AuPt3Ce4 (Pmm2), lattice fixed to that of La4Pt3Au by DFT (LDA) => density of states within about 0.2 eV of the Fermi level 4.238 states/eV per atom, spin polarisation near the Fermi level 66.15 %, largest spin moment on one atom 0.600 μB
AuBiF6 (Fm-3m) by DFT-r2SCAN => density of states within about 0.2 eV of the Fermi level 0.440 states/eV per atom
AlMn3Cr2 (P4/mmm), under biaxial strain of +1.5% in the (100) plane, other dimensions fixed by TM => density of states within about 0.2 eV of the Fermi level 0.596 states/eV per atom, mean in-plane stress, positive in tension 10.41 GPa
BaGe2 (P-3m1) by PBEsol+D3(BJ) => density of states within about 0.2 eV of the Fermi level 0.182 states/eV per atom, mean Fermi velocity 4.609 10⁵ m/s